DFT results

compound & symmetry & system & functional & remark & surface formation energy [J/m2] \\
\hline
Ni3Ti-type TiPd3(20-21) surface & - & - & r2SCAN meta-GGA & - & 2.0 \\
tetragonal MnNi4(101) surface & I4/m & - & r2SCAN meta-GGA & - & 2.4 \\
rhombohedral Er2GaAl3(10-11) surface & R-3m & - & r2SCAN meta-GGA & - & 1.4 \\
orthorhombic ScGe(111) surface & Cmcm & - & DFT (PBEsol) & - & 1.2 \\
monoclinic Li16Ta15NbO48(001) surface & Cm & - & r2SCAN meta-GGA & - & 1.0 \\
orthorhombic NbReSi(231) surface & Ima2 & - & r2SCAN meta-GGA & - & 2.3 \\
Ba3InO & Pm-3m & (100) surface & r2SCAN meta-GGA & - & 0.5 \\
CaMnO3 & Pnma & (010) surface & r²SCAN+U & may be polar & 1.4 \\
tetragonal CaCu4Al8(110) surface & I4/mmm & - & r2SCAN meta-GGA & - & 1.3 \\
Zn4TeSe2S & I-42m & (102) surface & r2SCAN meta-GGA & - & 0.4 \\
tetragonal ZrNbGe(001) surface & I4/mmm & - & r2SCAN meta-GGA & - & 1.8 \\
Sr3Ga2P4 & C2/c & (100) surface & r2SCAN meta-GGA & - & 0.7 \\
monoclinic AgZnPO4(010) surface & P21/c & - & r2SCAN meta-GGA & - & 0.6 \\
orthorhombic Ti4V3Mn5(010) surface & Amm2 & - & r2SCAN meta-GGA & - & 2.4 \\
W2B & I4/mcm & (001) surface & r2SCAN meta-GGA & - & 3.2 \\
Al4Sb3As & P-43m & (100) surface & r²SCAN+rVV10 & - & 1.0 \\